Simulation summary

Within the Bethe-Salpeter equation (on r2SCAN's bands), cubic strontium magnesium tungstate is found to have a BSE binding energy of the lowest singlet exciton of 1.196 eV, a first bright exciton energy above S1 of 712 meV, a first bright exciton's total oscillator strength of 2.69 per nm³ and a singlet–triplet energy gap ΔEST of 326.3 meV.

ammonia [P63/mmc] was studied in the Bethe-Salpeter equation (on r2SCAN's bands), where its BSE binding energy of the lowest singlet exciton equals 1.408 eV, its first bright exciton energy above S1 equals 0.000 meV, its first bright exciton's total oscillator strength equals 1.67 per nm³ and its singlet–triplet energy gap ΔEST equals 308.3 meV.

Cs2HfSe3 [Cmcm] was studied in the Bethe-Salpeter equation (on r2SCAN's bands), where its BSE binding energy of the lowest singlet exciton equals 0.564 eV, its first bright exciton energy above S1 equals 0.000 meV, its splitting between the lowest singlet and the first non-dark singlet equals 0.000 meV, its first bright exciton's total oscillator strength equals 1.01 per nm³, its polarization-maximized oscillator strength of the lowest bright excitonic transition equals 3.0 per nm³ and its singlet–triplet energy gap ΔEST equals 75.8 meV.

Within the Bethe-Salpeter equation (on r2SCAN's bands), sodium tetrathiovanadate [P-421c] (gap: G0W0) is found to have a BSE binding energy of the lowest singlet exciton of 0.461 eV and a singlet–triplet energy gap ΔEST of 92.0 meV.

RbSbO2 [C2/c] was studied in the Bethe-Salpeter equation (on r2SCAN's bands), where its BSE binding energy of the lowest singlet exciton equals 0.680 eV and its singlet–triplet energy gap ΔEST equals 394.4 meV.

vacancy-ordered double perovskite Rb2ZrCl6 [Fm-3m] (gap: G0W0) was studied in the Bethe-Salpeter equation (on r2SCAN's bands), where its BSE binding energy of the lowest singlet exciton equals 1.805 eV, its energy of the first bright exciton relative to the lowest singlet equals 363 meV, its first bright exciton's total oscillator strength equals 1.52 per nm³, its polarization-maximized oscillator strength of the lowest bright excitonic transition equals 1.5 per nm³ and its singlet–triplet energy gap ΔEST equals 207.2 meV.

Within the Bethe-Salpeter equation (on r2SCAN's bands), ecandrewsite (zinc metatitanate) (gap: G0W0) is found to have a BSE binding energy of the lowest singlet exciton of 0.546 eV, a first bright exciton energy above S1 of 31 meV, a splitting between the lowest singlet and the first non-dark singlet of 31 meV, a first bright exciton's total oscillator strength of 0.20 per nm³, a polarization-maximized oscillator strength of the lowest bright excitonic transition of 0.3 per nm³ and a singlet–triplet energy gap ΔEST of 112.2 meV.

Within the Bethe-Salpeter equation (on r2SCAN's bands), LiScIn2Cl6 [Fm-3m] is found to have a BSE binding energy of the lowest singlet exciton of 0.684 eV, a first bright exciton energy above S1 of 169 meV, a first bright exciton's total oscillator strength of 0.18 per nm³ and a polarization-maximized oscillator strength of the lowest bright excitonic transition of 0.2 per nm³.